Calculated properties

Q: What does GGA-PBE give for neutral interstitial C in gamma-Ta5Si3 (supercell of 32 atoms, under tantalum-rich conditions) (remark: doubtful: it includes the strain energy of another functional's geometry)?
A: The formation energy E_f is -2.8 eV.

Q: What does RPBE give for a (111)-oriented film of Zr (thickness ~10 Å, Hf replacing the outermost Zr atoms)?
A: The vacuum work function is 4.3 eV.

Q: What does AM05 give for a (010) slab of Li2PdO2 in Immm (3.8 Å slab) (remark: doubtful: it includes the strain energy of another functional's geometry)?
A: The surface energy γ is 0.7 J m⁻².

Task: estimate the WC result for a substitutional La impurity at the Sr site in tetragonal SrC2 (1-in-8 replacement) (remark: doubtful: it includes the strain energy of another functional's geometry).
Answer: substitution energy E_sub -0.3 eV

Task: estimate the rev-vdW-DF2 result for a freestanding sheet of α-GeSe in Pnma (4-layer stack).
Answer: cleaving energy 0.5 J m⁻²

Task: estimate the r²SCAN result for a substitutional P impurity at the O site in HCaOCl in P63mc (dopant: P, 25%) (remark: doubtful: the moment doesn't fit the electron count, so bands are partly filled on this k-mesh).
Answer: total magnetization of the cell 0.844 μB and largest local magnetic moment (spin contribution) 0.383 μB

Task: estimate the GGA-PBE result for the (010) surface of NbW2 in Fmmm (6.8 Å film).
Answer: mean density of states in a window of roughly ±0.2 eV centred on EF 1.125 states/eV per atom

Q: What does PBEsol+D3 give for a freestanding sheet of Bi3SbTe6 in Cm (1-layer)?
A: The electron affinity is 4.4 eV.

Experimentally, MgO (Fm-3m) has a surface energy of 1.2 J/m² (298 K).
Q: What does r²SCAN give for a (110) slab of periclase (MgO) (10.4 Å slab)?
A: The surface energy γ is 2.5 J m⁻².

Q: What does GGA-PBE give for a (100) slab of CaYAgGe in C2/m (16.6 Å slab)?
A: The vacuum work function is 2.9 eV.

Q: What does PBE+D3 give for a sheet of Sb2S3 in R-3m (1 layer)?
A: The electron affinity is 4.9 eV.

Q: What does PET-OMat-S (machine-learned potential) give for a (100) slab of Ni2B in I4/mcm (4.9 Å slab)?
A: The surface energy γ is 2.6 J m⁻².